## reaction SiH3N(CH3)2* → N(CH3)2* + SiH3* on Si-terminated IrSi(011) (axes b < a < c) precovered with 5.1 F per nm², 1.57 nm² cell
harmonic transition-state theory on r²SCAN+rVV10//rev-vdW-DF2 results
remark: the same calculation in rev-vdW-DF2 missed its lab check on clean surfaces' barriers; the surface itself rearranges; any barrier to entering the layer is left out; only an estimate, as no saddle converged; may be too fast, as any rise to the separated fragments isn't counted
log10(s$_{r}$) at 300 °C, with s$_{r}$ the reactive sticking coefficient without blocking by the layer: -2.4

## reaction Al(CH3)2Cl* → Al(CH3)Cl* + CH3* on Al-terminated γ-TiAl(110) precovered with 17.5 F per nm², 1.37 nm² cell
harmonic transition-state theory on r²SCAN+rVV10//rev-vdW-DF2 results
remark: the same calculation in rev-vdW-DF2 missed its lab check on clean surfaces' barriers; the layer has a lower arrangement that the search missed; the barrier may be too high, as the path starts above the reactants' lowest state; the surface itself rearranges; the search may have missed a lower arrangement of the layer; may include a further rebuilding of the surface; any barrier to entering the layer is left out; DFT didn't follow the whole path; the slab's lower magnetic state isn't used; may be too fast, as any rise to the separated fragments isn't counted
log10(s$_{r}$) at 300 °C, with s$_{r}$ the reactive sticking coefficient without blocking by the layer: -2.8